Computed values

r²SCAN+U gives weberite-type Ag2MgCrF7 a hole mass (along c) of 5.5 m_e, a hole mass (along a) of 19 m_e and a hole mass (along b) of 24 m_e.